Calculated properties

## InGaAlN3 [Cm, #8], (010) face, slab thickness = 9.8 Å
DFT-LDA results
electron affinity (EA): 4.20 eV